1. h-BN (P63/mmc), Be on B's site next to C on B's site: r²SCAN E_bind for (Be_B-C_B)⁰ from Be_B⁻ + C_B⁺ (> 0 is attractive) 1.42 eV, E_bind for (Be_B-C_B)⁻ from Be_B⁻ + C_B⁰ (> 0 is attractive) 0.23 eV
2. α-aluminum(III) oxide (R-3c, no. 167), (Si_Al + Zn_Al) complex: PBE0 E_bind for (Si_Al-Zn_Al)²⁺ from Si_Al⁺ + Zn_Al⁺ (> 0 is attractive) -0.15 eV, E_bind for (Si_Al-Zn_Al)⁺ from Si_Al⁺ + Zn_Al⁰ (> 0 is attractive) 0.16 eV, E_bind for (Si_Al-Zn_Al)⁰ from Si_Al⁺ + Zn_Al⁻ (> 0 is attractive) 0.62 eV, E_bind for (Si_Al-Zn_Al)²⁻ from Si_Al⁻ + Zn_Al⁻ (> 0 is attractive) -0.05 eV
3. m-zirconium(IV) oxide, (C_O + F_O) complex: r²SCAN (remark: C_O–F_O(+7) may not be converged; C_O(+6) may not be converged) E_bind for (C_O-F_O)⁷⁺ from C_O⁶⁺ + F_O⁺ (> 0 is attractive) -0.63 eV
4. C-type yttrium sesquioxide, (N_O + V_O) complex: PBE0 (remark: N_O–v_O(+5) may not be converged) E_bind for (N_O-V_O)⁵⁺ from N_O³⁺ + V_O²⁺ (> 0 is attractive) -1.27 eV
5. 4H-carborundum (P6₃mc, no. 186), (N_C + Nᵢ) complex: HSE (remark: N_i can rearrange into a lower defect) E_bind for Fermi level at the valence band maximum (> 0 is attractive) -0.39 eV, E_bind for Fermi level in the middle of the gap (> 0 is attractive) 1.06 eV, E_bind for Fermi level at the conduction band minimum (> 0 is attractive) 1.54 eV, E_bind for neutral defects (> 0 is attractive) 2.63 eV
6. monoclinic gallium sesquioxide, (Ti_Ga + V_O) complex: r²SCAN E_bind for (Ti_Ga-V_O)³⁺ from Ti_Ga⁺ + V_O²⁺ (> 0 is attractive) -0.68 eV, E_bind for (Ti_Ga-V_O)⁺ from Ti_Ga⁺ + V_O⁰ (> 0 is attractive) -0.38 eV, E_bind for (Ti_Ga-V_O)⁰ from Ti_Ga⁰ + V_O⁰ (> 0 is attractive) -0.15 eV
7. monoclinic HfO2 (P21/c), Ba on Hf's site next to interstitial F: PBE0 (remark: Ba_Hf–F_i can rearrange into a lower defect; F_i can rearrange into a lower defect) E_bind for (Ba_Hf-Fᵢ)³⁻ from Ba_Hf²⁻ + Fᵢ⁻ (> 0 is attractive) 0.54 eV
8. alpha-quartz SiO2 (P3221), As on Si's site next to Mg on Si's site: HSE E_bind for (As_Si-Mg_Si)⁰ from As_Si⁺ + Mg_Si⁻ (> 0 is attractive) 1.76 eV, E_bind for (As_Si-Mg_Si)⁻ from As_Si⁺ + Mg_Si²⁻ (> 0 is attractive) 2.66 eV
9. magnesium monoxide (Fm-3m, no. 225), (B_Mg + B_Mg) complex: HSE E_bind for (B_Mg-B_Mg)²⁺ from B_Mg⁺ + B_Mg⁺ (> 0 is attractive) 0.73 eV, E_bind for (B_Mg-B_Mg)⁰ from B_Mg⁰ + B_Mg⁰ (> 0 is attractive) 4.67 eV, E_bind for (B_Mg-B_Mg)⁻ from B_Mg⁻ + B_Mg⁰ (> 0 is attractive) 4.59 eV
10. wurtzite gallium mononitride, (Fe_Ga + Sc_Ga) complex: r²SCAN E_bind for (Fe_Ga-Sc_Ga)⁰ from Fe_Ga⁰ + Sc_Ga⁰ (> 0 is attractive) 0.06 eV, E_bind for (Fe_Ga-Sc_Ga)⁻ from Fe_Ga⁻ + Sc_Ga⁰ (> 0 is attractive) 0.13 eV
11. beta-trisilicon tetranitride, (B_Si + O_N) complex: HSE E_bind for (B_Si-O_N)⁰ from B_Si⁻ + O_N⁺ (> 0 is attractive) 1.91 eV
12. wurtzite zinc monoxide (P6₃mc, no. 186), (Ag_Zn + S_O) complex: HSE (remark: the host may rearrange around S_O(+2)) E_bind for (Ag_Zn-S_O)³⁺ from Ag_Zn⁺ + S_O²⁺ (> 0 is attractive) 2.39 eV